- HgIn4P4S (R3m), interstitial H: r2SCAN+rVV10 with HSE06 band edges (+/0) level relative to the valence band maximum 1.16 eV, (+/0) level's depth below the conduction band minimum 0.01 eV
- ordered Hf₀.₇₅Zr₀.₂₅O₂ (P-1, No. 2), native Zr interstitial: r2SCAN with HSE06 band edges (remark: further charges may be stable) (4+/3+) level relative to the valence band maximum 2.99 eV, (4+/3+) level's depth below the conduction band minimum 2.53 eV, (3+/2+) level relative to the valence band maximum 3.59 eV, (3+/2+) level's depth below the conduction band minimum 1.92 eV, (2+/+) level relative to the valence band maximum 4.02 eV, (2+/+) level's depth below the conduction band minimum 1.49 eV